When PtSe2 (Fd-3m) is calculated with GFN1-xTB (tight binding), the computed min. direct gap is 0.615 eV.

We ran AM05 on Al4AuSi (P4/mmm) and found that its DOS near E_F (about ±0.2 eV) is 0.278 states/eV per atom.